Calculated properties

Task: estimate the r²SCAN+rVV10 on rescaled rev-vdW-DF2 geometries result for Sc substituting for one Mo atom at a depth of 1.5 Å in Si-terminated Mo3Si(110) (remark: the same calculation in rev-vdW-DF2 missed its lab check on pure metals).
Answer: formation energy of substitutional Sc on the Mo site (referenced to the elemental solids) -0.03 eV and E_segr from a like site at 4.1 Å depth to this site (negative if exothermic) -0.05 eV

Task: estimate the rev-vdW-DF2 result for S substituting for one Zr atom at a depth of 4.6 Å in Si-terminated ZrSi2(021) (setting with b > a > c, off-site relaxation of S) (remark: this method missed its lab check on pure metals).
Answer: substitutional formation energy E_f (μ_S from gaseous H2S minus H2, μ_Zr from bulk solid Zr) 3.85 eV

Task: estimate the BEEF-vdW on rescaled rev-vdW-DF2 geometries result for N-terminated ε-TaN(10-11) with one Ta atom 3.3 Å below the surface replaced by Al (remark: the same calculation in rev-vdW-DF2 missed its lab check on pure metals).
Answer: formation energy of substitutional Al on the Ta site (referenced to the elemental solids) 1.58 eV

Q: What does RPBE on rescaled rev-vdW-DF2 geometries give for Zr substituting for one Ti atom 4.2 Å below the (100) surface of TiN (remark: the same calculation in rev-vdW-DF2 missed its lab check on pure metals)?
A: The formation energy of substitutional Zr on the Ti site (referenced to the elemental solids) is 0.44 eV.

Q: What does rev-vdW-DF2 give for the Si-terminated IrSi(011) slab with H substituted at one Si site 4.5 Å below the surface (b < a < c, H at the edge of the vacancy, including the vacancy formation energy) (remark: this method missed its lab check on pure metals; a whole plane shifted sideways, so it may depend on the slab's size)?
A: The substitution energy E_sub, H on Si site, μ_H = ½ μ(H2, gas), μ_Si = μ(bulk Si) is 2.77 eV.

Q: What does RPBE on rescaled rev-vdW-DF2 geometries give for sulfur replacing one silicon atom in the outermost layer of the (210) surface of TiSi terminated by silicon and titanium (b < c < a setting) (remark: the same calculation in rev-vdW-DF2 missed its lab check on pure metals)?
A: The substitutional formation energy E_f (μ_S from gaseous H2S minus H2, μ_Si from bulk solid Si) is -1.01 eV and the E_segr from a like site at 5.0 Å depth to this site (negative if exothermic) is -1.74 eV.

Q: What does RPBE on rescaled rev-vdW-DF2 geometries give for Ru substituting for one Al atom at a depth of 4.2 Å in Al/Ru-terminated RuAl(110) (remark: the same calculation in rev-vdW-DF2 missed its lab check on pure metals; magnetic, but relaxed without spin)?
A: The formation energy of substitutional Ru on the Al site (referenced to the elemental solids) is 2.11 eV.

Q: What does BEEF-vdW on rescaled rev-vdW-DF2 geometries give for Nb in place of one Si atom 3.1 Å below the Ni-terminated δ-Ni2Si(100) surface (axes b < a < c) (remark: the same calculation in rev-vdW-DF2 missed its lab check on pure metals; the clean slab may be magnetic)?
A: The formation energy of substitutional Nb on the Si site (referenced to the elemental solids) is 1.78 eV.

Q: What does RPBE on r²SCAN geometries give for La substituted at the Ir position in non-crystalline Ir45Ta55 (averaged over the different sites) (remark: not checked against measurements; a learned potential made the glass; only 2 sites gave a value)?
A: The substitution energy relative to bulk La and bulk Ir is 3.72 eV.

Q: What does RPBE on rescaled rev-vdW-DF2 geometries give for substitutional Zr at the Ti site 0.2 Å below the Si/Ti-terminated Ti5Si3(0001) surface (remark: the same calculation in rev-vdW-DF2 missed its lab check on pure metals)?
A: The formation energy of substitutional Zr on the Ti site (referenced to the elemental solids) is -0.12 eV and the E_segr from a like site at 5.1 Å depth to this site (negative if exothermic) is -0.01 eV.

Task: estimate the RPBE on rescaled rev-vdW-DF2 geometries result for the Al-terminated Al3Ta(110) slab with Ir substituted at one Al site 1.1 Å below the surface (remark: the same calculation in rev-vdW-DF2 missed its lab check on pure metals).
Answer: formation energy of substitutional Ir on the Al site (referenced to the elemental solids) -0.24 eV and E_segr from a like site at 4.0 Å depth to this site (negative if exothermic) -0.71 eV

Task: estimate the r²SCAN+rVV10 on rescaled rev-vdW-DF2 geometries result for Ga in place of one Ti atom in the top plane of the Ti(0001) surface (remark: the same calculation in rev-vdW-DF2 missed its lab check on pure metals; magnetic, but relaxed without spin; not fully relaxed).
Answer: substitutional incorporation energy (Ga source: gaseous GaH3 minus 3/2 H2, Ti sink: crystalline Ti) -3.38 eV and E_segr from a like site at 4.5 Å depth to this site (negative if exothermic) -0.51 eV

Task: estimate the RPBE on rescaled rev-vdW-DF2 geometries result for Nb in place of one Si atom 4.2 Å below the Ru/Si-terminated CsCl-type RuSi(110) surface (remark: the same calculation in rev-vdW-DF2 missed its lab check on pure metals).
Answer: formation energy of substitutional Nb on the Si site (referenced to the elemental solids) 0.60 eV

Q: What does r2SCAN give for Na substituted at the Ti position in non-crystalline Ru50Ti50 (averaged over the different sites) (remark: not checked against measurements; a learned potential made the glass; only 1 site gave a value)?
A: The substitution energy relative to bulk Na and bulk Ti is 3.28 eV.

Q: What does r²SCAN+rVV10 on rescaled rev-vdW-DF2 geometries give for In in place of one Si atom 2.3 Å below the Mo/Si-terminated tetragonal MoSi2(110) surface (remark: the same calculation in rev-vdW-DF2 missed its lab check on pure metals)?
A: The substitutional incorporation energy (In source: gaseous InH3 minus 3/2 H2, Si sink: crystalline Si) is 0.44 eV and the E_segr from a like site at 4.5 Å depth to this site (negative if exothermic) is 0.15 eV.

Task: estimate the RPBE on rescaled rev-vdW-DF2 geometries result for Rh in place of one Si atom 1.6 Å below the Ni/Si-terminated NiSi(010) surface (axes b < a < c) (remark: the same calculation in rev-vdW-DF2 missed its lab check on pure metals; a host atom moved far off its site).
Answer: formation energy of substitutional Rh on the Si site (referenced to the elemental solids) 0.42 eV and E_segr from a like site at 5.0 Å depth to this site (negative if exothermic) -1.33 eV

Task: estimate the RPBE on rescaled rev-vdW-DF2 geometries result for Ir substituting for one Mo atom 0.7 Å beneath the stepped Mo(321) surface (remark: the same calculation in rev-vdW-DF2 missed its lab check on pure metals).
Answer: formation energy of substitutional Ir on the Mo site (referenced to the elemental solids) -0.47 eV and E_segr from a like site at 4.0 Å depth to this site (negative if exothermic) -0.71 eV

Task: estimate the BEEF-vdW on rescaled rev-vdW-DF2 geometries result for the Al-terminated Al3Ti(110) slab with Rh substituted at one Al site 4.0 Å below the surface (Rh displaced from the lattice site after relaxation) (remark: the same calculation in rev-vdW-DF2 missed its lab check on pure metals).
Answer: formation energy of substitutional Rh on the Al site (referenced to the elemental solids) 0.46 eV

Q: What does r²SCAN+rVV10 on rescaled rev-vdW-DF2 geometries give for S in place of one Ti atom 1.3 Å below the Si-terminated C49-TiSi2(021) surface (axes a < c < b, S relaxes off the site) (remark: the same calculation in rev-vdW-DF2 missed its lab check on pure metals; the real surface would probably be partly covered by its own adatoms; metastable, as the impurity lies lower away from the site)?
A: The substitutional formation energy E_f (μ_S from gaseous H2S minus H2, μ_Ti from bulk solid Ti) is 2.28 eV.

Q: What does r2SCAN give for Na substituted at the Ni position in non-crystalline Ni50Ta50 (averaged over the different sites) (remark: not checked against measurements; a learned potential made the glass; only 2 sites gave a value)?
A: The substitution energy relative to bulk Na and bulk Ni is 3.76 eV.

Task: estimate the RPBE on r²SCAN geometries result for In substituted at the Ti position in non-crystalline Ti47N33O20 (averaged over the different sites) (remark: not checked against measurements; a learned potential made the glass).
Answer: substitution energy relative to bulk In and bulk Ti 5.12 eV

Task: estimate the BEEF-vdW on rescaled rev-vdW-DF2 geometries result for In substituting for one Ni atom at a depth of 1.4 Å in Al-terminated NiAl(100) (In displaced from the lattice site after relaxation) (remark: the same calculation in rev-vdW-DF2 missed its lab check on pure metals; the clean slab may be magnetic; metastable, as the impurity lies over 1 eV lower away from the site).
Answer: substitution energy of In for Ni (In referenced to gas-phase InH3 minus 3/2 H2, Ni to ferromagnetic bulk Ni) 0.34 eV

Q: What does r2SCAN give for Pd substituted at the W position in non-crystalline Ru46W28N26 (averaged over the different sites) (remark: not checked against measurements; a learned potential made the glass; only 2 sites gave a value)?
A: The substitution energy relative to bulk Pd and bulk W is 1.35 eV.

Q: What does RPBE on r²SCAN geometries give for Pd substituted at the Ta position in non-crystalline Ta4N (averaged over the different sites) (remark: not checked against measurements; a learned potential made the glass)?
A: The substitution energy relative to bulk Pd and bulk Ta is 0.31 eV.